Simulation summary

LAK predicts that palladium metaarsenate (space group P-31m) (-1% biaxial strain in the (10-10) plane) has a density of states within about 0.2 eV of the Fermi energy of 0.446 states/eV per atom.
BLYP predicts that YAgSn (space group P63mc) (+3.6% biaxial strain in the (0001) plane, other dimensions held) has a density of states within about 0.2 eV of the Fermi energy of 0.173 states/eV per atom.
OFR2 gives Cr2Rh3 (space group I4/mmm) (+4.5% shear strain between [110] and [001]) a density of states within about 0.2 eV of the Fermi energy of 0.987 states/eV per atom.
AM05 predicts that HfZrIr6B (space group F-43m) (+1.5% biaxial strain in the (001) plane) has a density of states within about 0.2 eV of the Fermi energy of 0.404 states/eV per atom.